First-principles data

r2SCAN predicts that rhombohedral Al2ZnPdSc4 (space group R-3m) has a Sc 3d orbital occupancy per atom of 1.9, an E_F-referenced center of mass of the occupied Sc 3d partial DOS of -1.85 eV, a Pd 4d orbital occupancy per atom of 9.2, an E_F-referenced center of mass of the occupied Pd 4d partial DOS of -3.51 eV, a Zn 3d orbital occupancy per atom of 9.9 and an E_F-referenced center of mass of the occupied Zn 3d partial DOS of -7.33 eV. r2SCAN predicts that rhombohedral Am3O3S (space group R-3) has a D(E_F) of 0.85 per eV per atom. r2SCAN+rVV10 predicts that orthorhombic Bi2Ga2La5 (space group Cmce) has a magnetisation μ_0M of 0.042 T and an electron spin polarisation at ε_F of 77 %. r2SCAN+rVV10 predicts that monoclinic Hg2CaCs2Se4 (space group C2/m) has a shortest Hg–Se bond length of 2.58 Å, a shortest Ca–Se bond length of 2.97 Å and a shortest Cs–Se bond length of 3.67 Å. HSE06 predicts that orthorhombic ReCsBr4 (space group Pbca) has a theoretical smallest direct gap of 2.55 eV. r2SCAN predicts that orthorhombic In3Pt2TiSc2 (space group Amm2) has a scandium electric field gradient (V_zz) of 3.79 ×10²¹ V/m², an asymmetry parameter η of the Sc EFG tensor of 0.50, an absolute value of eQV_zz/h at the scandium nucleus of 20.1 MHz, a highest-frequency Sc NQR line of 4.21 MHz, a titanium electric field gradient (V_zz) of 3.08 ×10²¹ V/m² and an asymmetry parameter η of the Ti EFG tensor of 0.32. r2SCAN predicts that tetragonal Cu2Mg3 (space group P4/mbm) has an enthalpy of formation of -0.05 eV per atom. r2SCAN gives orthorhombic IrRu4Y2B4 (space group Fmmm) a D(E_F) of 0.53 per eV per atom. r2SCAN+U gives rhombohedral PbMnSe2O8 (space group R32) a lead electric field gradient (V_zz) of 5.52 ×10²¹ V/m², an asymmetry parameter η of the Pb EFG tensor of 0.00, a manganese electric field gradient (V_zz) of -3.31 ×10²¹ V/m², an asymmetry parameter η of the Mn EFG tensor of 0.00, an absolute value of eQV_zz/h at the manganese nucleus of 26.4 MHz and a highest-frequency Mn NQR line of 7.91 MHz. r2SCAN+U gives cubic WNbBa2O6 (space group Fm-3m) a B/G of 1.81, a P-wave velocity V_P of 6.19 km s⁻¹, a transverse sound velocity of 3.50 km s⁻¹, an average acoustic velocity of 3.89 km s⁻¹, a T_Debye of 482 K and a κ_L,min of 1.3 W m⁻¹ K⁻¹. r2SCAN gives SrAl2S4 (space group Fddd) a c-axis hole effective mass of 0.64 m₀, a hole eff. mass (a direction) of 2.2 m₀ and an effective mass of holes in the b direction of 2.5 m₀. r2SCAN gives Y2Ni (space group Pnma) an Y 4d partial density of states at the Fermi level per eV per Y atom of 1.09 and a Ni 3d partial density of states at the Fermi level per eV per Ni atom of 0.39. r2SCAN predicts that monoclinic ZnB2S4O16 (space group P21/c) has a B/G of 1.82, a P-wave velocity V_P of 5.69 km s⁻¹, a transverse sound velocity of 3.20 km s⁻¹, an average acoustic velocity of 3.56 km s⁻¹, a T_Debye of 467 K and a κ_L,min of 1.3 W m⁻¹ K⁻¹. r2SCAN gives monoclinic La5B2O2N4 (space group C2/m) a worst-axis ρ_0λ of 57.3 ×10⁻¹⁶ Ω m². r2SCAN gives monoclinic MoK2H7 (space group C2/c) an electron density-of-states effective mass of 7.1 m₀, an effective conduction band density of states (300 K) of 4.7e+20 cm^-3, a spacing of the two lowest conduction bands in the spin channel of the CBM of 0.00 eV, an E_CBM(opposite spin) − E_CBM of 1.51 eV, an effective mass (holes) of 2.4 m₀ and a m*_DOS,h of 8.2 m₀. r2SCAN+U+rVV10 gives RbLiCoI4 (space group P21/m) a magnitude of the Co spin magnetic moment with spin-orbit coupling of 2.57 μB.